| formula | system | theory | remark | result |
|---|---|---|---|---|
| reconstructed β-Si3N4(0001) without any termination | one impact of a neutral 35 eV Ar atom, along the surface normal, aimed 0.1 Å off the outermost atom (N), line of flight 0.10 Å from N at the top and 1.47 Å from Si 0.6 Å down from the top, substrate at 0 K, depths positive below the host's highest atom, negative above | r2SCAN molecular dynamics | one trajectory, not a mean | slab KE at t = 1 fs 0.00 eV; slab KE at t = 6 fs 0.00 eV; slab KE at t = 11 fs 0.06 eV; slab KE at t = 16.1 fs 1.51 eV; slab KE at t = 17.2 fs 2.33 eV; slab KE at t = 23.2 fs 8.26 eV |
| anatase TiO2 (I41/amd) doped with Sb on 1.56% of the Ti sites (4.6×10²⁰ cm⁻³) | neutral dopants on a regular lattice, r2SCAN cell of the dopant-free crystal, SOC off | LAK on r2SCAN geometries | not checked against measurements | band velocity renormalization v/v_undoped at the Fermi surface (corrected for Brillouin-zone folding) 0.98; spectral weight of the band crossing EF after unfolding 97 %; Sb-derived fraction of the band at the Fermi level EF 0.0 %; projection of the pristine host band onto the atom the dopant replaces, at the Fermi surface 1.5 % |
| amorphous ternary oxide containing gallium and zinc in a mole ratio of 1 to 2 | Zn atom (bonded to 4 O; 2.46 Å from the defect) at interstitial H (charge +1; as a hydroxyl; nearest metals Zn at 2.5 Å, Zn at 2.5 Å, Zn at 2.5 Å, Zn at 2.8 Å and Zn at 2.8 Å) | LAK on r2SCAN geometries | such values missed their lab check; a learned potential made the glass; the sign means little, as η is near 1 | ⁶⁷Zn NQCC (C_Q) -19.3 MHz |
| hydroxylated hexagonal La2O3(0001) with a surface OH concentration of 10.0 × 10¹⁴ cm⁻² | O atom (bonded to H and C, and to La of the surface; donating an H bond to O) of intact adsorbed hexafluoroacetylacetone (enol), adsorbate coverage of 0.83 per nm² | PBEsol ΔSCF on r2SCAN+rVV10 geometries | its lab check passed, but had no case like this; one of several forms of this termination; the surface is metastable, as it has a lower form; a bond of the surface opens; a little less sure, as it converged slowly | EB(O 1s) (adsorbate-free surface E_vac = 0, calibrated to one experimental line) 536.19 eV |